RuPdGe (P4/nmm) by WC (remark: doubtful) → maximum local spin moment 0.004 Bohr magnetons
Gd2Re3Os (P63/mmc) by PBE+U → maximum local spin moment 6.910 Bohr magnetons